Computed values

When an argon interstitial (Ar_i) in 2H-WSe2 is calculated with r2SCAN+rVV10, the d_NN(Ar–Se) at q = 0 is 2.76 angstrom.